First-principles data

We ran rVV10 on AlBNAs [P-6m2] and found that its CBM effective mass is 0.17 m_e. We ran DFT-r2SCAN on LuTa3O9 [P21/m] (-1.5% equibiaxial strain in (100)) (remark: doubtful) and found that its CBM effective mass is 1.18 m_e. We ran DFT-PBE on Sr2HfTiO6 [Pmm2] and found that its CBM effective mass is 2.21 m_e. We ran DFT-r2SCAN on a sheet of WMo3O12 (+1% biaxial strain in its plane) and found that its CBM effective mass is 0.66 m_e. We ran DFT-PBEsol on YSc3O6 [R3] ([0001] axis strained uniaxially by +2.4%) and found that its CBM effective mass is 1.54 m_e. When MgZn3O4 [Cm] (uniaxial [001] strain of +1%, laterally clamped) is calculated with DFT-PBE, the CBM effective mass is 0.21 m_e. When Mg7S6Se [Imm2] is calculated with DFT (LDA), the CBM effective mass is 0.22 m_e. We ran DFT-PBE on SrMgCl4 [R-3m] and found that its CBM effective mass is 0.41 m_e. When α-cristobalite SiO2 [P41212] (at 3 GPa) is calculated with r2SCAN+rVV10, the CBM effective mass is 0.48 m_e. In the lab, SiO2 (amorphous) shows an electron mass of 0.5 m_e (film, tunnelling effective mass, thermally grown thin oxide, Fowler-Nordheim tunnelling). We ran DFT-PBEsol on Te2MoO9 [P-3m1] (pressurized to 3 GPa) and found that its CBM effective mass is 0.24 m_e. When ScGa2AlN4 [Pm] is calculated with DFT (LDA), the CBM effective mass is 0.27 m_e. When CaNb2O6 [P42/mnm] (-1.2% equibiaxial strain in (001)) is calculated with DFT-r2SCAN (remark: doubtful), the CBM effective mass is 1.24 m_e. When Cs2PbSnI6 [P4/m] (-2.4% equibiaxial strain in (001)) is calculated with DFT-PBEsol, the CBM effective mass is 0.13 m_e. We ran DFT-PBEsol on Sc4InN5 [Immm] ([001] axis strained uniaxially by -1.2%) and found that its CBM effective mass is 0.29 m_e. We ran PBE+D3(BJ) on HfSSe [P3m1] (+1.5% equibiaxial strain in (0001)) and found that its CBM effective mass is 0.56 m_e. We ran DFT-PBEsol on hexagonal LiO [P63/mmc] (under biaxial strain of +1.5% in the (0001) plane, other dimensions fixed) and found that its CBM effective mass is 0.91 m_e. When ScYAl2O6 [P-3m1] (-2% equibiaxial strain in (0001)) is calculated with DFT (LDA) (remark: doubtful), the CBM effective mass is 0.43 m_e. We ran rSCAN on CdMnSe2 [Pm] and found that its CBM effective mass is 0.17 m_e. When CaSnS2 [R-3m] is calculated with DFT-PBEsol, the CBM effective mass is 0.26 m_e. When InAl3N4 [Cm] ([010] axis strained uniaxially by +3%) is calculated with LAK, the CBM effective mass is 0.27 m_e. We ran PBE+D3 on LuGaAl2O6 [R3] (-1.2% equibiaxial strain in (10-10)) and found that its CBM effective mass is 0.36 m_e. We ran DFT-PBEsol on 27R-SiC [R3m] (-1% uniaxial strain along [1-100]) and found that its CBM effective mass is 0.39 m_e. As measured, unstrained SiC (phase not stated) has an electron mass of 0.6 m_e. When Ge2ZrSnO6 [P4/mmm] is calculated with DFT-PBE, the CBM effective mass is 0.31 m_e. When YAlO3 [Imma] is calculated with DFT-r2SCAN, the CBM effective mass is 0.78 m_e.